DFT results

HSE06 run on TiNb₂Mo₅ (No. 139) finished: formation energy = -0.09 eV/atom
HSE06 run on CdZnSeTe (No. 1), neutral Zn-site vacancy (site 2 of 4), 32-site supercell finished: calculated widest gap near the Fermi level = 1.588 eV, calculated gap between filled and empty levels = 0.000 eV
r²SCAN+SOC run on Hf₄Ta₄Ga₃Si (No. 3) (remark: doubtful: it includes the strain energy of another functional's geometry) finished: energy of mixing from HfTaGa and HfTaSi in the Ima2 structure = -4.933 meV/atom
HSE06 run on Zr₄NbPd₃ (No. 123) finished: calculated band gap = 0.00 eV
LDA run on Ga5N4As (R3m) finished: density of states within about 0.4 eV of the Fermi level = 0.103 states/eV per atom
HSE06+D3(BJ) run on In3Se2S (P3m1) finished: calculated widest gap near the Fermi level = 1.286 eV, calculated gap between filled and empty levels = 1.286 eV
r2SCAN run on ZrRh₂Cu (No. 225), Li dopant on a Cu site, sublattice concentration 1/8 finished: substitution energy = -0.50 eV
SevenNet-l3i5 (machine-learned potential) run on RbLi₂AcBi₂ (No. 12) finished: bulk modulus = 14 GPa